DFT results

## rearranged form of fluorinated β-Ga2O3(010), with terminal F and bridging F, recoil ejection of F from the surface, F knocked outward at 0° to the surface normal, no atom higher, 1 F-Ga bond to the substrate, 1.37 nm² supercell at 0 K
r2SCAN molecular dynamics results
remark: not checked against measurements
estimated outward kinetic energy of the ejected F atom after a recoil of 5.731 eV: 0.18 eV
estimated outward kinetic energy of the ejected F atom after a recoil of 7.527 eV: 2.11 eV

## (111) face of silicon with F at a coverage of 5.2 nm⁻² substituting for Cl in an original termination of one Cl per outermost atom, recoil ejection of F from the surface, PKA: F with 1 F–Si bond to the surface, depth from topmost atom: 0.45 Å, direction: outward normal, cell: 1.15 nm², temperature: 0 K
r2SCAN molecular dynamics results
remark: not checked against measurements
estimated outward kinetic energy of the ejected F atom after a recoil of 6.719 eV: 0.10 eV
estimated outward kinetic energy of the ejected F atom after a recoil of 8.322 eV: 2.05 eV